First-principles data

With r²SCAN, we obtain for VCrPd in P4/nmm, tetragonal a magnitude of the Cr quadrupole coupling constant of 0.324 MHz, a highest Cr NQR frequency of 0.162 MHz, a V_zz(Pd) of -8.28 ×10²¹ V/m², an asymmetry parameter η of the Pd EFG tensor of 0.00, a magnitude of the Pd quadrupole coupling constant of 132 MHz and a highest Pd NQR frequency of 39.6 MHz.
With r²SCAN, we obtain for Sc2Co3Ru in P63/mmc, hexagonal a magnitude of the Co quadrupole coupling constant of 22.2 MHz, a highest Co NQR frequency of 4.52 MHz, a V_zz(Ru) of -6.42 ×10²¹ V/m², an asymmetry parameter η of the Ru EFG tensor of 0.00, a magnitude of the Ru quadrupole coupling constant of 71.4 MHz and a highest Ru NQR frequency of 21.4 MHz.
Calculations on ordered Rb0.5K0.5BF4 in R-3m, rhombohedral with r²SCAN yield a magnitude of the K quadrupole coupling constant of 3.14 MHz, a highest K NQR frequency of 1.57 MHz, a V_zz(B) of -0.032 ×10²¹ V/m², an asymmetry parameter η of the B EFG tensor of 0.00, a magnitude of the B quadrupole coupling constant of 0.031 MHz and a highest B NQR frequency of 0.016 MHz.
With r²SCAN, we obtain for Bi2Cu2ZrO4S2 in I4/mmm a magnitude of the S quadrupole coupling constant of 3.19 MHz and a highest S NQR frequency of 1.60 MHz.